CH3N(CH2)CH2C(CH3)(O)O on the (111) surface of copper by rev-vdW-DF2 → nearest-neighbour C_ads–Cu_surf distance 2.21 angstrom, nearest-neighbour O_ads–Cu_surf distance 2.00 angstrom, longest C–N bond in the adsorbed species 1.45 angstrom, max. C-C bond length (adsorbate) 1.57 angstrom, C–O bond distance in the adsorbate 1.41 angstrom